Computed values

HSE06+D3(BJ) predicts that C<sub>10</sub>H<sub>8</sub>Cl<sub>2</sub>CuI<sub>2</sub>N<sub>2</sub> (space group P-1, #2) (+1.5% uniaxial strain along [100], other dimensions held) (remark: doubtful) has an electron effective mass m* of 2.84 m_e.
rev-vdW-DF2 predicts that xenon (space group Fm-3m, #225) (at 4 GPa) has an electron effective mass m* of 0.45 m_e.
LDA predicts that C<sub>2</sub>H<sub>12</sub>N<sub>12</sub>O<sub>4</sub> (space group C2/c, #15) (at 2 GPa) has an electron effective mass m* of 7.85 m_e.
GGA-PBEsol gives CaAgAuGeS<sub>4</sub> (space group C2, #5) an electron effective mass m* of 0.30 m_e.
GGA-PBEsol gives Mg2CdS2Te (space group Cmc21) (+4.5% biaxial strain in the (001) plane) an electron effective mass m* of 0.19 m_e.
mBJ predicts that AcCd<sub>2</sub>BiO<sub>6</sub> (space group R3, #146) (-1.2% biaxial strain in the (0001) plane) has an electron effective mass m* of 0.44 m_e.
GGA-PBEsol predicts that Lu3CuO6 (space group P-1) (+3% uniaxial strain along [010]) has an electron effective mass m* of 1.89 m_e.
GLLB-SC predicts that silicon monotelluride (space group Cmc2<sub>1</sub>, #36) (-0.75% uniaxial strain along [001]) has an electron effective mass m* of 0.24 m_e.
r²SCAN gives CrCdO<sub>6</sub>I (space group P-31c, #163) an electron effective mass m* of 0.46 m_e.
LDA predicts that α-oxygen (space group C2/m, #12) (-4.5% biaxial strain in the (100) plane) has an electron effective mass m* of 2.11 m_e.
r²SCAN+SOC gives cadmium aluminum oxide (space group Imma, #74) (+4.5% biaxial strain in the (001) plane, other dimensions held) an electron effective mass m* of 0.29 m_e.
r²SCAN+D3(BJ) predicts that C<sub>14</sub>H<sub>4</sub>S<sub>12</sub> (space group P-1, #2) (+2.4% biaxial strain in the (010) plane, other dimensions held) has an electron effective mass m* of 2.63 m_e.
PBEsol+D3(BJ) predicts that Cs<sub>2</sub>AuAs (space group Cmcm, #63) has an electron effective mass m* of 0.43 m_e.
r²SCAN+D3(BJ) gives tetraiodomethane (space group Cmc2<sub>1</sub>, #36) an electron effective mass m* of 1.35 m_e.
mBJ predicts that Lu<sub>2</sub>Pt<sub>2</sub>O<sub>7</sub> (space group Fd-3m, #227) (-3.6% biaxial strain in the (111) plane) has an electron effective mass m* of 1.28 m_e.
GGA-PBEsol gives Al6BAs7 (space group R3m) (+0.75% biaxial strain in the (0001) plane) (remark: doubtful: the gap is so narrow that the bands may be inverted) an electron effective mass m* of 0.09 m_e.
GLLB-SC predicts that beta-acetonitrile (C2H3N) (space group Cmc21) has an electron effective mass m* of 1.60 m_e.
r²SCAN predicts that monoclinic AgCNS (+2.25% shear strain between [100] and [010]) has an electron effective mass m* of 0.69 m_e.
rVV10 predicts that C<sub>12</sub>H<sub>12</sub>N<sub>2</sub>O<sub>2</sub> (space group P-1, #2) (at 3 GPa) has an electron effective mass m* of 1.85 m_e.
HSE gives thortveitite-type magnesium diarsenate (+2% uniaxial strain along [010], other dimensions held) an electron effective mass m* of 0.40 m_e.
r²SCAN gives Ti<sub>3</sub>Si<sub>5</sub>C<sub>8</sub> (space group P3m1, #156) an electron effective mass m* of 1.31 m_e.
GGA-PBEsol predicts that LaPtSbO6 (space group P-31c) has an electron effective mass m* of 2.67 m_e.
r²SCAN+rVV10 gives CF<sub>2</sub>OS (space group P2<sub>1</sub>/c, #14) (-1.5% biaxial strain in the (010) plane) an electron effective mass m* of 3.15 m_e.
HSE gives LiAcFeH<sub>6</sub> (space group P3m1, #156) an electron effective mass m* of 0.99 m_e.
GLLB-SC predicts that Hf<sub>2</sub>SnGeO<sub>8</sub> (space group I-4m2, #119) has an electron effective mass m* of 0.47 m_e.
HSE predicts that KAlTe<sub>2</sub> (space group P4<sub>2</sub>/m, #84) (+3% biaxial strain in the (001) plane, other dimensions held) has an electron effective mass m* of 0.75 m_e.
GGA-PBEsol predicts that Ga4CO4 (space group Cmc21) (on the lattice of Al4CO4) has an electron effective mass m* of 0.30 m_e.
GGA-PBEsol predicts that PbTi<sub>2</sub>SnO<sub>6</sub> (space group Fm-3m, #225) (remark: doubtful) has an electron effective mass m* of 0.64 m_e.
r²SCAN predicts that LiTiRhSn (space group F-43m, #216) (on the lattice of LiZrRhSn) has an electron effective mass m* of 0.97 m_e.
r²SCAN gives PbO2 (space group I4/m) an electron effective mass m* of 0.29 m_e.
HSE06+D3(BJ) predicts that As<sub>4</sub>Se<sub>2</sub>S<sub>3</sub> (space group C2/c, #15) (-1.2% uniaxial strain along [100]) has an electron effective mass m* of 0.51 m_e.
r²SCAN+D3(BJ) predicts that GeS2 (space group P21/c) has an electron effective mass m* of 0.73 m_e.